hydroxylated wurtzite ZnO(0001), with 5.6 bridging OH per nm², reaction O-H* + Sn(NMe2)4 → O-Sn(NMe2)3* + HNMe2 (first ligand exchange), 1.08 nm² cell by r2SCAN+rVV10 (remark: the polar slab has an unscreened field) => interatomic distance of the newly created Sn-O bond in the reaction product 1.94 angstrom
hydroxylated rutile-SnO₂(110) carrying 4.7 terminal OH nm⁻² and 4.7 bridging OH nm⁻², reaction O-H* + Sn(NMe2)4 → O-Sn(NMe2)3* + HNMe2 (first ligand exchange), cell cross-section 1.29 nm² parallel to the surface by r2SCAN+rVV10 (remark: other bonds change too; sensitive to the slab's thickness) => interatomic distance of the newly created Sn-O bond in the reaction product 2.04 angstrom
amorphous InGaZnO4 with 6.9 OH per nm², reaction O-SnMe3* + H2O → O-SnMe2(OH)* + CH4 (co-reactant's ligand exchange; following O-H* + SnMe4 → O-SnMe3* + CH4; the grafted Sn is bonded to one O of the surface), 1.16 nm² cell by r2SCAN+rVV10 (remark: one patch of a glass that a learned potential made) => interatomic distance of the newly created Sn-O bond in the reaction product 1.98 angstrom
α-cristobalite SiO₂(101) with single silanols (one OH per surface Si) at 4.9 per nm², reaction O-H* + Sn(NMe2)4 → O-Sn(NMe2)3* + HNMe2 (first ligand exchange), cell cross-section 1.63 nm² parallel to the surface by r2SCAN+rVV10 => interatomic distance of the newly created Sn-O bond in the reaction product 1.95 angstrom